Calculated properties

When the CaNiO3(11-20) surface in No. 167 (film 8.0 angstroms in thickness) is calculated with r2SCAN, the workfunction is 6.43 eV.
When a Ca atom occupying a La lattice site in La2RhPt3Si4 in No. 21 (site fraction 1/6) is calculated with r2SCAN, the mean density of states in a window of roughly ±0.4 eV centred on E_F is 0.469 states/eV per atom.
We ran vdW-DF3-opt1 on the SrRuPF(100) surface in No. 129 (film 6.0 angstroms in thickness) (remark: doubtful: it includes the strain energy of another functional's geometry) and found that its γ_surf is 1.46 J/m2.
We ran HSE06 on a neutral Hf monovacancy in Ba3ScHf2O9 in No. 164 (vs. pure elements, 30 atoms/cell) (remark: doubtful: it includes the strain energy of another functional's geometry) and found that its formation energy is 21.16 eV.